At the r2SCAN+rVV10 level, Fm-3m Pd(111) on P-3m1 Ta2C(0001), fit 3 shows a work of separation (WoS) of 5.60 J/m², a shortest film–substrate distance of 2.47 Å and a work function difference (film minus the substrate) of 0.340 eV.

At the r2SCAN+rVV10 with HSE06 band edges level, orthorhombic GeSe (100) on top of orthorhombic Ag2BaSnSe4 (001) shows a VBM of the film relative to the substrate of -0.248 eV and a CBM of the film relative to the substrate of 0.211 eV.

At the r2SCAN+rVV10 level, P3121 BeF2(10-10) on P63mc MgTe(10-10) shows a work of separation (WoS) of 0.694 J/m², a shortest film–substrate distance of 1.90 Å and an interfacial dipole shift of -0.663 eV.

At the r2SCAN+rVV10 with HSE06 band edges level, rock-salt MgO (100) on top of antiperovskite Sr3BiN (110) shows a VBM of the film relative to the substrate of -4.50 eV and a CBM of the film relative to the substrate of 1.47 eV.

At the r²SCAN level, Pt3Os on SiO2 (remark: a learned potential made the glass) shows a gate electrode EWF of 5.01 eV, a vacuum WF of the gate electrode with the dielectric removed of 5.26 eV and a rigid work of separation of 0.427 J/m².

At the HSE06 with spin-orbit coupling where it matters, averaged at 300 K, over all directions level, CdFPSr [P4/nmm, tetragonal] shows an avg. mh* at the HSE06 level of 0.70 m0.

According to r2SCAN+rVV10, I4/mmm In(001) on F-43m CdTe(100) has a shortest film–substrate distance of 3.04 Å and an interfacial dipole shift of -0.517 eV.

According to HSE06 + spin-orbit coupling, the In0.8125Al0.125Ga0.0625As/In0.25Al0.75As0.6875Sb0.3125 heterojunction, (001) orientation, at the in-plane lattice constant of In0.875Al0.125As has a CBM of the second layer relative to the first layer of 0.877 eV, a VBM of the first layer relative to the second layer of -0.0651 eV, a calculated bandgap of the first layer of 0.559 eV and a calculated bandgap of the second layer of 1.37 eV.

At the r2SCAN+rVV10 with HSE06 band edges level, P63/mmc Ru(10-11) on Fm-3m MgO(100), fit 2 (remark: this method failed a lab check: a barrier's change between two metals on one substrate) shows a barrier height ΦBn of 3.47 eV and a barrier height ΦBp of 3.22 eV.

At the r2SCAN+rVV10 level, Fm-3m Ni(111) on P63mc GaN(0001)B, fit 2 shows a shortest film–substrate distance of 1.91 Å and an interfacial dipole shift of -0.403 eV.

At the r²SCAN level, Ni3CuBe2Zn [I4mm] shows a bulk modulus K of 180 GPa.

According to r2SCAN+rVV10, R-3c LaAlO3(01-12) on Pnma Cd2GeAs4(001) has a shortest film–substrate distance of 1.77 Å.